DFT results

compound, space group, case, theory, remark, E_vac − E_CBM [eV]
ordered Ga₀.₅Al₀.₅N, -, "(112̄0) slab, thickness ≈ 8 Å", PBE, -, 3.5
boron nitride, -, "substitutional silicon impurity at the boron site in a sheet, 11.1% Si substitution", r2SCAN, doubtful, 2.5
LiSbSe₂, Cm, "(010) facet, 5.7 Å thick film", HSE06@PBE, -, 4.1
ordered Cd₀.₅Hg₀.₅Se, P3m1, "(112̄0) facet, 4.4 Å thick film", PBE, -, 4.0